Sr2Ti2Bi2OF2 [Fmmm], Se at the Bi position (SeBi), sublattice concentration 1/8 / r2SCAN+D3(BJ)+SOC (remark: doubtful: the cells may differ in a second way, such as a distortion that only some of them made, so their differences needn't come from the stated change) / electronic density of states near the Fermi level (within about 0.4 eV) 0.296 states/eV per atom
TiCoSi [P-62m], Ni at the Co position (NiCo), sublattice concentration 1/9 / SCAN+rVV10 / electronic density of states near the Fermi level (within about 0.4 eV) 0.622 states/eV per atom
MgIrLiZn [F222] / PET-OMAD-S (machine-learned potential) / atomic volume 14.0 Å³ per atom
Ag2WSe4 [I-42m], nanosheet, thickness of 2 layers / HISS / EA 3.97 eV
PdCu5Zn6 [Cmmm], neutral vacancy on the Zn sublattice (VZn) (next to 6 Cu, 2 Pd and 4 Zn), relative to the pure elements, supercell of 36 atoms / LDA (remark: doubtful: it includes the strain energy of another functional's geometry) / defect formation energy 2.02 eV
SrYCuSe3 [P21/m] / HSE06 / a 8.537 angstrom / lattice parameter b 4.082 angstrom / c-axis length 9.032 angstrom / mass density 5.183 g/cm^3 / mean nearest-neighbour distance 2.722 angstrom / β angle of the conventional unit cell 103.8 deg
ordered NiGe0.25Si0.75(100) [Pmn21], 8.3 Å slab / r2SCAN / mean nearest-neighbour distance 2.253 angstrom / slab thickness d between the centres of the outermost atoms 6.953 angstrom / minimum interatomic distance 2.206 angstrom
KRbAl2As2O [P-1] / PBEsol / calculated bandgap energy 1.83 eV
ordered AlAs0.4Sb0.6 [R3m] / PET-OMAD-S (machine-learned potential) / second-order elastic constant C44 26.12 GPa / polycrystalline Poisson's ratio ν (Hill average) 0.277 / Vickers hardness (empirical model) 4.335 GPa / polycrystalline P-wave velocity 4.785 km/s / transverse sound velocity vt of the polycrystalline aggregate 2.658 km/s / Debye temperature derived from elastic moduli 295.4 K
Mn2ZnGa(110) [Fm-3m], 8.3 Å slab / LDA (remark: doubtful) / spin polarisation in the vicinity of the Fermi level -36.51 %
Ba5CrN5 [C2/m], Cs at the Ba position (CsBa) (site 2 of 4), sublattice concentration 1/20 / r2SCAN / a 10.66 angstrom / lattice parameter b 11.84 angstrom / c-axis length 9.437 angstrom / ⟨dNN⟩ (dopant site, 7-fold coordination) 3.125 angstrom / lattice volume change on a per-atom basis 1.288 %
Lu2S2Te(010) [Immm], 7.8 Å slab / LDA (remark: doubtful: it includes the strain energy of another functional's geometry) / γ_surf 0.57 J m⁻²
Zr3SiN(100) [Cmcm], 6.9 Å slab / r2SCAN+SOC / WF 3.12 eV
CaZnSn(001) [Pnma], 4.0 Å slab / MACE-MPA-0 (machine-learned potential) / γ_surf 0.76 J m⁻²
Zr6AlAs2 [P-62m] / r2SCAN+D3(BJ) / formation energy -0.86 eV per atom
MgSbSe2I(100) [C2/m], 6.6 Å slab / HSEsol (remark: doubtful: it includes the strain energy of another functional's geometry) / γ_surf 0.22 J m⁻²